Computed values

compound  symmetry  case  functional  remark  density of states within about 0.4 eV of the Fermi level [states/eV per atom]
CoNi2Si6  P-3m1  -  GGA-PBE  -  0.209
LaAuSn  P63mc  under +1.2% of biaxial strain in the (0001) plane  r²SCAN  -  0.168
SnCuO2  P4mm  neutral antisite tin on the copper sublattice, 32-atom supercell  PBE+D3(BJ)  -  0.343
HfSnSe3Te  P3m1  chlorine atom occupying a selenium lattice site (site 1 of 3), Cl doping level: 16.7%  LDA  -  0.286
Ca3Ga8  Immm  -  r²SCAN  -  0.311
LiAc4HgGe2  R-3m  barium atom occupying an actinium lattice site (8-fold site), Ba doping level: 25%  SCAN  -  0.721
NbWC  P3m1  molybdenum atom occupying a tungsten lattice site, 1 out of 9  GGA-PBEsol  -  0.378
NbWS4  P1  -  PBE+D3(BJ)  doubtful  0.419